With HSE06, we obtain for a H interstitial in h-BN (P6_3/mmc) (at the measured lattice, charge 0, spin 1/2, about C3v symmetry, nucleus: B with 3 N at 1.44 to 1.45 Å, 2.94 Å from the atom with the most spin, mean of 6 alike) (remark: this charge is never the stable one; in a test radical the isotropic part was over 25% off the all-electron value) a smallest-magnitude ¹¹B A-tensor principal component of -2.64 MHz, a ¹¹B principal hyperfine component A2 (intermediate in magnitude) of -4.06 MHz, a ¹¹B hyperfine tensor eigenvalue of largest magnitude of -5.36 MHz and a core polarisation term of the ¹¹B isotropic HFCC of -0.07 MHz.